{"formula": "gas-phase EI fragmentation pathway Sc(NCO)₃ + e⁻ → [Sc(NCO)₂]⁺ + NCO + 2e⁻", "xc": "CCSD(T)//ωB97X-D3(BJ)", "remark": "not checked against measurements", "thermochemical threshold energy at 0 K [eV]": 12.22}
{"formula": "TaN(001)/a-Al₂O₃/TaN(001) stack with 4.8 extra O atoms per nm²", "case": "O atom (bonded to 3 Al at 1.75 to 1.80 Å; 2.6 Å from the defect's centre; 4.3 Å into the amorphous Al2O3 from the electrode's outer plane) at interstitial F (2.0 Å into the amorphous Al2O3 from the electrode's outer plane) in a stack", "xc": "PBEsol ΔSCF on r²SCAN geometries", "remark": "atoms' shifts narrowly missed their lab check; one small model of the interface; the stack has a lower, rebuilt form", "core-level O 1s binding-energy shift (relative to the same atom without the defect) [eV]": 0.31, "initial-state part of the O 1s shift (relative to the same atom without the defect) [eV]": 0.22, "final-state (screening) part of the O 1s shift (relative to the same atom without the defect) [eV]": 0.09}
{"formula": "t-phase Hf₀.₅Zr₀.₅O₂ (P42/nmc) with 12.5% Y (cation-site basis) and 3.12% compensating O vacancies (O-site basis)", "case": "clamped to the polar phase's (001) plane at +2% biaxial strain, in its own lowest orientation, one quasi-random Hf14Zr14Y4O62 cell", "xc": "HSE06 on r²SCAN+rVV10 geometries", "remark": "not checked against measurements; the tetragonal cell is distorted, and is tetragonal only on average", "highest filled level relative to the polar Pca21 film's (aligned at the anions) [eV]": -0.01, "lowest empty level relative to the polar Pca21 film's (aligned at the anions) [eV]": 0.25}
{"formula": "C-type Sc₂O₃", "case": "interstitial Cl diffusion, path: the lowest for long-range travel, charge +1", "xc": "DFT (r2SCAN)", "remark": "not checked against measurements", "migration barrier [eV]": 1.83}
{"formula": "clean monoclinic ZrO₂(1̄11) surface", "case": "Co atom (bonded to 7 C, and to Zr of the surface) of intact adsorbed CoCp(CO)2, coverage 0.75 per nm²", "xc": "PBEsol ΔSCF on r²SCAN+rVV10 geometries", "remark": "not checked against measurements; less sure, as electrons probably drifted into a level that the hole pulls down; less sure for a transition metal in a compound", "core-level Co 2p3/2 binding-energy shift (relative to Co bonded to 7 C in gaseous CoCp(CO)2) [eV]": -1.37}
{"formula": "wurtzite AlN", "sg": "P63mc", "case": "Ge on Al's site next to Ti on Al's site, charge +1, spin 1/2, about Cs symmetry, nucleus: Ti with 4 N at 1.95 to 2.11 Å, part of the defect and with the most spin", "xc": "hybrid DFT (HSE06)", "remark": "not checked against measurements", "quadrupole coupling eQVzz/h of ⁴⁷Ti [MHz]": -36.1, "field-gradient asymmetry η": 0.15}
{"formula": "amorphous In-Ga oxide (In:Ga = 1:2)", "case": "O atom (bonded to 2 In and 1 Ga; 3.88 Å from the defect) at interstitial H (charge -1; as H on metal; nearest metals In at 1.8 Å, Ga at 1.9 Å, Ga at 2.6 Å, In at 2.7 Å and Ga at 3.2 Å)", "xc": "DFT (r2SCAN)", "remark": "such values missed their lab check; a learned potential made the glass; usually not the lowest form at this charge", "quadrupole coupling C_Q of ¹⁷O [MHz]": 6.24, "field-gradient asymmetry η": 0.59}
{"formula": "gaseous GaCl(NH3)", "case": "name: amminechlorogallium", "xc": "binary-encounter-Bethe (BEB) theory on Hartree-Fock orbitals with an ωB97M-V threshold", "remark": "this method missed its lab check", "peak total electron-impact ionization cross section [Å²]": 9.77}